Simulation summary

- InGaZnO4 in P2/m, N on O's site next to a vacancy of O, Ga and Zn ordered in rows, charge 0, spin 1/2, on the O site with 2 Ga and 2 Zn at a mean 1.99 Å and the O site with 2 Ga and 2 Zn at a mean 2.03 Å, about C1 symmetry, nucleus: In with 6 O at 2.15 to 2.23 Å, 3.64 Å from the atom with the most spin: PBEsol on HSE06 geometries (remark: this charge is never the stable one) quadrupole coupling eQVzz/h of ¹¹⁵In 151 MHz, net spin on the atom (in its Voronoi cell) 0.006 electrons
- bixbyite In2O3, N-F pair (N_O–F_i), charge -1, spin 1/2, about C1 symmetry, nucleus: In with 5 O at 2.12 to 2.27 Å and 1 F at 2.22 Å, 2.57 Å from the atom with the most spin: PBEsol on HSE06 geometries (remark: a lower, rearranged state exists) quadrupole coupling eQVzz/h of ¹¹⁵In -125 MHz, net spin on the atom (in its Voronoi cell) 0.015 electrons